Calculated properties

Al6Te7Se (Pm, #6), at 2 GPa by r²SCAN+D3(BJ) => a-axis length 6.887 Å, b 3.923 Å, c-axis length 13.15 Å, ρ_calc 5.390 g/cm³, mean NN distance 2.659 Å, shortest Al–neighbor distance in the first coordination shell 2.546 Å